the Ga_Al substitutional defect near the Al2O3/Al0.25Ga0.75N(0001) interface (4.8 Å deep in a-Al2O3 on Ga-face Al0.25Ga0.75N (0001), interface 1, 4 O neighbours) was studied in r2SCAN meta-GGA (remark: one site in one model; shallow levels aren't counted), where its lowest-energy charge state over the entire Al0.25Ga0.75N bandgap equals 0.00 e.